Calculated properties

DFT (LDA) predicts that the (100) surface of GaAlN2 (Pmn21) (9.5 Å film) (remark: doubtful: it includes the strain energy of another functional's geometry) has an E_surf of 2.21 J m-2.
rev-vdW-DF2 predicts that ordered Sn0.25Ge0.75Se (P21/m) has an enthalpy of formation of -0.29 eV/atom.
PET-OMat-S (machine-learned potential) predicts that As substituting for Ge (site 4 of 5) in Ge5Si3 (P3m1) (1 in 45) has an energy of substitution of 0.10 eV.
DFT (PBE) gives the (001) surface of beta-tungsten monoboride (Cmcm) (thickness t = 9.3 Å) an average DOS within approximately ±0.2 eV of the Fermi level of 0.597 states/eV per atom.
DFT (r2SCAN) gives BaScAlB2O7 (R3) an enthalpy of formation of -3.11 eV/atom.
r2SCAN+rVV10 predicts that a two-dimensional structure of IPZr (remark: doubtful) has an E_vac − E_CBM of 4.83 eV.
DFT (PBE) predicts that Te on the Br site in potassium bromide (R-3m) (-2.4% biaxial strain in the (111) plane, 1/16 doping) has a length of lattice vector a of 4.611 Å, a c lattice constant of 12.05 Å, an average bond length at the dopant site (6 nearest neighbors) of 3.450 Å and a ΔV/V (per-atom volumes) of 1.518 %.
DFT (LDA) predicts that NbS2Sn (P63/mmc) (remark: doubtful) has an average DOS within approximately ±0.4 eV of the Fermi level of 0.331 states/eV per atom.